Calculated properties

trigonal Ta2SbS4 (P-3m1, trigonal) by r2SCAN+rVV10 → net spin moment 0.00 μB per atom